Simulation summary

When an O atom (bonded to C and Ni; one of 2 alike) of gaseous bis(1-dimethylamino-2-methyl-2-propoxo)nickel (Ni(dmamp)2) (free molecule) is calculated with r²SCAN on r²SCAN+rVV10 geometries, the initial-state Bader charge of O (no core hole) is -1.13 e and the final-state Bader charge of O, including the core-hole charge is -0.69 e.